First-principles data

We ran r²SCAN on rhombohedral Al₄Pt₂Co [No. 166] and found that its modulus of elasticity in shear is 86.9 GPa, its Young's modulus E is 220 GPa, its Poisson's coefficient ν is 0.27, its D_calc is 9.02 g/cm³, its bulk modulus is 158 GPa and its universal anisotropy is 0.04.
We ran r²SCAN on rhombohedral Zn₃Au₃Ti₂ [No. 160] and found that its modulus of elasticity in shear is 26.5 GPa, its Young's modulus E is 74.7 GPa, its Poisson's coefficient ν is 0.41, its D_calc is 11.6 g/cm³, its bulk modulus is 142 GPa and its universal anisotropy is 26.